First-principles data

aqueous half-reaction [V(OH)(H2O)5]²⁺ + H⁺ + e⁻ ⇌ [V(H2O)6]²⁺ by LC-ωPBE-D3(BJ)/SMD//B3LYP-D4 with no outer waters (remark: the same calculation in ωB97M-V/SMD missed its lab check; the method's mean absolute error on like measurements is 0.44 V) → standard reduction potential vs SHE 0.37 V
aqueous half-reaction [MoOCl(OH)3(H2O)]⁻ + H⁺ + e⁻ ⇌ [MoCl(OH)4(H2O)]⁻ by LC-ωPBE-D3(BJ)/SMD//B3LYP-D4 with no outer waters (remark: the same calculation in ωB97M-V/SMD missed its lab check; the method's mean absolute error on like measurements is 0.44 V) → standard reduction potential vs SHE -0.23 V
the aqueous half-reaction [Ru(NH3)6]³⁺ + e⁻ ⇌ [Ru(NH3)6]²⁺ by LC-ωPBE-D3(BJ)/SMD//B3LYP-D4 with no outer waters and a literature proton hydration energy (remark: the same calculation in ωB97M-V/SMD missed its lab check; the method's mean absolute error on like measurements is 0.44 V) → standard reduction potential vs SHE 0.02 V
aqueous half-reaction [TiO(H2O)5]²⁺ + H⁺ + e⁻ ⇌ [Ti(OH)(H2O)5]²⁺ by r²SCAN-D4/SMD//B3LYP-D4 with 12 explicit outer waters (remark: the method's mean absolute error on like measurements is 0.30 V) → standard reduction potential vs SHE -0.30 V
aqueous half-reaction [MoOCl2(H2O)3] + H⁺ + e⁻ ⇌ [MoCl2(OH)(H2O)3] by PBE0-D3(BJ)/SMD//B3LYP-D4 with 12 explicit outer waters (remark: the method's mean absolute error on like measurements is 0.19 V) → standard reduction potential vs SHE 0.35 V
aqueous half-reaction [Fe(C5H7O2)(H2O)4]²⁺ + e⁻ ⇌ [Fe(C5H7O2)(H2O)4]⁺, ligand, in any protonation state: acetylacetonate by ωB97M-V/SMD//B3LYP-D4 with no outer waters and a literature proton hydration energy (remark: this method missed its lab check; the method's mean absolute error on like measurements is 0.49 V) → standard reduction potential vs SHE 1.26 V
aqueous half-reaction [SnCl2(H2O)4]²⁺ + 2 e⁻ ⇌ [SnCl2(H2O)2] + 2 H2O by DLPNO-CCSD(T)/CBS//B3LYP-D4 plus ωB97M-V/SMD solvation with no outer waters and a literature proton hydration energy (remark: the same calculation in ωB97M-V/SMD missed its lab check; the method's mean absolute error on like measurements is 0.29 V) → standard reduction potential vs SHE 0.84 V
the aqueous half-reaction [TeOF5]⁻ + 2 H⁺ + 2 e⁻ ⇌ [TeF5(H2O)]⁻ by r²SCAN-D4/SMD//B3LYP-D4 with 12 explicit outer waters (remark: the method's mean absolute error on like measurements is 0.30 V) → standard reduction potential vs SHE 1.17 V